{"formula": "cubic AlAs", "case": "biaxially strained by -2.4% in the (110) plane, cell otherwise fixed", "lab value": "unstrained AlAs (F-43m): electron mass 0.35 m_e (density-of-states, approximate)", "xc": "PBE+D4", "remark": "doubtful: the result may have an error that comes from the set-up or the analysis", "CBM effective mass [m_0]": 0.32}
{"formula": "zinc-blende CdS", "lab value": "CdS (wurtzite, zincblende): electron mass 0.21 m_e (300 K)", "xc": "revTPSS", "CBM effective mass [m_0]": 0.13}
{"formula": "stishovite (SiO₂)", "sg": "P4₂/mnm", "lab value": "SiO2 (amorphous): electron mass 0.5 m_e (film, tunnelling effective mass, thermally grown thin oxide, Fowler-Nordheim tunnelling)", "xc": "LDA", "CBM effective mass [m_0]": 0.47}
{"formula": "C", "sg": "Fd-3m", "case": "+2% biaxial strain in the (001) plane, other dimensions held", "lab value": "unstrained C (diamond, Fd-3m): electron mass 0.386 m_e (single crystal, conductivity, time-resolved cyclotron resonance)", "xc": "PBE", "CBM effective mass [m_0]": 0.42}
{"formula": "xenotime YPO₄", "xc": "PBE", "CBM effective mass [m_0]": 1.64}
{"formula": "rock-salt MgSe", "sg": "Fm3̄m", "xc": "r2SCAN", "CBM effective mass [m_0]": 0.30}
{"formula": "BaCO₃", "sg": "R3m", "case": "uniaxial [0001] strain of +1.5%", "xc": "PBE", "CBM effective mass [m_0]": 0.89}
{"formula": "zinc-blende InP", "lab value": "electron mass 0.077 m_e (zincblende, 300 K)", "xc": "PBEsol", "CBM effective mass [m_0]": 0.05}